4H-CSi, interstitial Fe atom (Fe_i), 4H host, defect charge +2 by DFT-r2SCAN (remark: such values missed their lab check) → initial-state C 1s core-level binding-energy shift relative to the perfect crystal, averaged over 3 atoms 2.1 Å from the defect center 1.45 eV, initial-state C 1s core-level binding-energy shift relative to the perfect crystal, averaged over 3 atoms 2.2 Å from the defect center 1.65 eV
cubic diamond (C), substitutional Pt dopant (Pt_C), net charge 0 e by DFT-r2SCAN (remark: such values missed their lab check; the ground state's spin is unsure; one k-point can split like atoms by about 0.3 eV) → average C 1s BE shift vs. the defect-free crystal in the initial-state approximation (2 atoms 2.7 Å from the defect centre, highest-valued of 3 groups at this distance) 0.36 eV, initial-state C 1s core-level binding-energy shift relative to the perfect crystal, averaged over 2 atoms 3.9 Å from the defect center -0.37 eV